Calculated properties

At the r²SCAN level, Ti2TaNi9 (space group P4/mmm) shows a principal EFG component V_zz at the Ti site of -0.15 ×10²¹ V/m², an EFG asymmetry parameter η at the Ti site of 0.00, a Ti NQCC (absolute value) of 0.912 MHz, a highest NQR transition frequency for Ti of 0.195 MHz, a principal EFG component V_zz at the Ta site of 3.05 ×10²¹ V/m² and an EFG asymmetry parameter η at the Ta site of 0.00.

According to r²SCAN, Mo5SiP2 (space group Immm) has an interband imaginary permittivity ε″ at 0.5 eV of 82, an interband imaginary permittivity ε″ at 0.75 eV of 59, an interband imaginary permittivity ε″ at 1 eV of 42, an interband imaginary permittivity ε″ at 1.25 eV of 28, an interband imaginary permittivity ε″ at 1.5 eV of 24 and an interband imaginary permittivity ε″ at 2 eV of 22.

According to r²SCAN, TiFePd4 (space group Cmmm) has an abs. cross section per particle volume (small sphere in water, 400–700 nm) of 10 μm²/μm³ and an abs. cross section per particle volume (small sphere in water, 700–1350 nm) of 4.3 μm²/μm³.

According to r2SCAN shifted to the HSE06 gap with spin–orbit coupling, YAt2Br (space group C2/m) has a long-wavelength refractive index of 2.14, a high-frequency dielectric constant of 4.58, a real refractive index (589 nm) of 2.28, a birefringence in the long-wavelength limit of 0.123, a Δn(589 nm) of 0.175 and an E_onset (direct absorption, α = 1/μm) of 2.96 eV.

According to r²SCAN, Ba2HfVS6 (space group Fm-3m) has a CIELAB lightness L* of 61, a color coordinate a* of -2, a yellowness (b*) of -4 and a colour coordinate C* (CIELAB) of 4.

At the r²SCAN level, La6Al2Ge (space group P-62m) shows a bulk modulus B of 41 GPa.

According to r2SCAN+rVV10, La4Cu3Sb8 (space group P-4m2) has a PDOS(E_F) of lanthanum 5d orbitals per eV per atom of La of 0.25, a PDOS(E_F) of lanthanum 4f orbitals per eV per atom of La of 0.095, a PDOS(E_F) of copper 3d orbitals per eV per atom of Cu of 0.12, a PDOS(E_F) of antimony 5s orbitals per eV per atom of Sb of 0.024 and a PDOS(E_F) of antimony 5p orbitals per eV per atom of Sb of 0.36.

According to r²SCAN, HfMnNi6 (space group P4/mmm) has a mean atomic volume of 12.0 Å³ per atom.

At the r2SCAN+rVV10 shifted to the HSE06 gap level, Cs2LiTiSb2 (space group Ibam) shows a calculated absorption onset relative to the band gap of 0.03 eV, an E_onset (direct absorption, α = 10/μm) of 2.10 eV and a maximum theoretical PV efficiency for a 0.5-micrometer-thick absorber (direct absorption only) of 28.3 %.

At the r²SCAN level, HfCu9In2 (space group R-3m) shows a principal EFG component V_zz at the Hf site of 16.6 ×10²¹ V/m², an EFG asymmetry parameter η at the Hf site of 0.00, a Hf NQCC (absolute value) of 1353 MHz, a highest NQR transition frequency for Hf of 290 MHz, a principal EFG component V_zz at the In site of -0.75 ×10²¹ V/m² and an EFG asymmetry parameter η at the In site of 0.00.

At the r²SCAN level, Li5AtCl4 (space group P3m1) shows a DOS effective mass m_d* of the conduction band of 0.73 m_0, an electron effective density of states (Nc) at 300 K of 1.6e+19 cm⁻³, a ΔE to next CB of 0.40 eV, a hole effective mass of 0.98 m_0, a valence band DOS mass of 1.4 m_0 and an effective DOS N_v (T = 300 K) of 4.3e+19 cm⁻³.

According to r²SCAN, Nb6O (space group C2/m) has a principal EFG component V_zz at the O site of -2.66 ×10²¹ V/m², an EFG asymmetry parameter η at the O site of 0.33, an O NQCC (absolute value) of 1.65 MHz and a highest NQR transition frequency for O of 0.484 MHz.